DFT results

HSE gives C on Si's site with added H near the interface of nitrided SiO2 on 4H-SiC(11-20) (6.8 Å into the 4H-SiC from interface 1) (remark: one site in one model; the passivant doesn't stay bonded at the defect; this method missed its lab check) an A_iso(C-13) at the site of maximum spin density, q = 0 of 102.9 MHz.